Computed values

When a neutral F vacancy in RbAuF6 (space group R-3) (24-atom cell) is calculated with HSEsol, the calculated largest energy gap near the Fermi level is 3.019 eV, the calculated highest occupied to lowest unoccupied eigenvalue gap is 3.019 eV, the total magnetization of the cell is 1 Bohr magnetons and the maximum spin magnetic moment on a single atom is 0.461 Bohr magnetons. When triclinic BaVSn₂F₈ (space group P1̄) is calculated with SevenNet-l3i5 (machine-learned potential), the bulk modulus B is 24 GPa.